First-principles data

| formula | space group | case | theory | remark | result |
|---|---|---|---|---|---|
| WPt5Cu4(110) slab | #123 | 5.9 Å thick layer | vdW-DF | - | density of states N(E) averaged over approximately EF ± 0.2 eV 0.729 states/eV per atom |
| CaSc4Ga5(110) slab | #123 | 4.8 Å thick layer | HSE06 | doubtful: it includes the strain energy of another functional's geometry | surface energy 1.05 J/m^2 |
| K3AuSe2 | #167 | neutral Se-on-Au antisite, cell size N_atoms = 24 | r²SCAN0 | - | cell spin magnetic moment 1 μ_B |
| Ti6Al2C(111) slab | #225 | 9.4 Å thick layer | r²SCAN | doubtful | work function 4.22 eV |